formula & symmetry & case & functional & isotropic ¹³C hyperfine coupling a [MHz] & axial ¹³C hyperfine coupling b (A∥ = a + 2b) [MHz] & net spin on the atom (in its Voronoi cell) [electrons] & net s spin on the atom (in its PAW sphere) [electrons] & net p spin on the atom (in its PAW sphere) [electrons] \\
\hline
4H-SiC & P63mc & Be on Si's site next to interstitial O, 4H polytype, charge -1, spin 1/2, on the quasi-cubic site of Si, about Cs symmetry, nucleus: C with 3 Si at 1.85 to 1.87 Å and 1 Be at 1.92 Å, 3.06 Å from the atom with the most spin & DFT-HSE06 & 28.3 & 2.86 & 0.030 & 0.004 & 0.015 \\
carbon & Fd$\bar{3}$m & In on a lattice site, charge 0, spin 1/2, about C3v symmetry, nucleus: C with 4 C at 1.52 to 1.55 Å, 2.27 Å from the atom with the most spin, mean of 3 alike & DFT-HSE06 & 29.6 & 5.81 & 0.043 & 0.005 & 0.028 \\